DFT results

NiGe(101)/Ge(111), Cl interstitial at the interface, 2D concentration of 1.79×10¹⁴ atoms per cm² by HSE (remark: another sort of site lies lower; a lone dopant may differ; an idealized interface; the same calculation in r2SCAN failed its lab check) -> interfacial segregation energy (Ge bulk reference) -2.53 eV, interfacial segregation energy relative to bulk NiGe -3.80 eV, energy to move the dopant from the germanium interior to the NiGe interior 1.26 eV
InAlAs (50% In)/In0.75Al0.25As0.75P0.25 interface, coherently strained to (110)-oriented InP by HSE06 with spin–orbit coupling -> conduction band step from In0.5Al0.5As to In0.75Al0.25As0.75P0.25 -0.199 eV, valence band step from In0.75Al0.25As0.75P0.25 to In0.5Al0.5As -0.094 eV, calculated bandgap of In0.5Al0.5As 1.420 eV, calculated bandgap of In0.75Al0.25As0.75P0.25 1.126 eV
Ba0.5Pb0.5Sn0.5Ti0.5O3/LaScO3 on Ba0.5Pb0.5Sn0.5Ti0.5O3(001) by a dielectric-dependent hybrid with spin–orbit coupling (remark: this method failed a lab check: barrier for electrons) -> conduction band step from Ba0.5Pb0.5Sn0.5Ti0.5O3 to LaScO3 1.834 eV
trigonal nickel ditelluride (0001) deposited on orthorhombic Pd3S(001) by r2SCAN+rVV10 -> separation work 1.55 J/m2, minimum atom–atom distance between film and substrate 2.53 angstrom, contact potential difference (CPD) -0.32 eV
platinum(001)/gallium oxide (100) (β-gallia type) interface by r2SCAN+rVV10 -> interface spacing 2.29 angstrom
I41/amd YSi2(001) on P-3m1 Nd2O2Se(01-11) by r2SCAN+rVV10 with HSE06 band edges (remark: this method failed a lab check: a barrier's change between two metals on one substrate; 4f levels left out) -> Ec − EF at the interface 0.93 eV, EF − Ev at the interface 2.05 eV
Pb(111) on TiO2-ended SrTiO3(001) (cubic perovskite structure) by r2SCAN+rVV10 -> interface spacing 2.76 angstrom
Fdd2 Ba3P4(110) on Pbca PdSe2(001) by r2SCAN+rVV10 with HSE06 band edges -> valence band step from PdSe2 to Ba3P4 -0.01 eV